First-principles data

Formula; Symmetry; Case; Theory; Result; observed
ErGaF6; Fm-3m; -; r2SCAN+rVV10; "shear modulus 44 GPa; Young's modulus 115 GPa"; -
Sr24W7TeO48; P-1; -; r2SCANh; net moment 0.0 μB/atom; -
ZnNiGe2O6; C2/c; (010) surface, slab: large; the study of adsorption in HSE06 (starting from r2SCAN's structures); adsorption energy of O by HSE06 4.34 eV; -
NiCo3O8; R-3m; -; r2SCAN+U+rVV10; "shear modulus 47 GPa; Young's modulus 118 GPa"; -
Y2MoO6; C2/c; Cr on Y's site; the study of a defect in HSE06 (with r2SCAN's lattice and size correction); "defect's donor level by HSE06, below the conduction-band bottom 1.95 eV; defect's deepest level by HSE06, from the nearer band edge 1.71 eV"; -
Sc4Mg3Cu; Im-3m; -; r2SCAN meta-GGA; bulk modulus 59 GPa; -
trigonal Y2O2S; -; -; the study of doping limits (r2SCAN, against HSE06's band edges); "n-type doping limit below the conduction-band bottom -0.65 eV; p-type doping limit above the valence-band top 0.28 eV; lower doping limit -0.65 eV"; -
BaSr2O3; Immm; -; r2SCAN+rVV10; energy of formation -2.9 eV/atom; -
HgZn2S3; Fdd2; -; HSE06 hybrid DFT; theoretical band gap 2.1 eV; -
Ni12Pt2Si7; P-6; -; r2SCAN meta-GGA; "shear modulus 63 GPa; Young's modulus 173 GPa"; -
GaN; -; -; DD-r2SCANH with spin-orbit coupling; theoretical band gap 3.7 eV; band gap = 3.45 eV (wurtzite, 298 K)
Cs10BiAsS8Cl4; Imm2; -; HSEsol; theoretical band gap 2.4 eV; -
TaW2B4; Immm; -; r2SCAN+rVV10; net moment 0.0 μB/atom; -
Zn6VO4(PO4)3; P1; -; r2SCAN meta-GGA; electronic permittivity by r2SCAN 2.95; -
ScMgAl2; P4/mmm; interstitial F; BEEF-vdW; "binding energy of one added F atom 2.67 eV; volume that one added F atom takes up 11.6 Å³; change of the cell's net moment with one F atom added 0.00 μB"; -
Ba6Y2Ga4O15; P2/c; -; HSE06 hybrid DFT; theoretical band gap 5.4 eV; -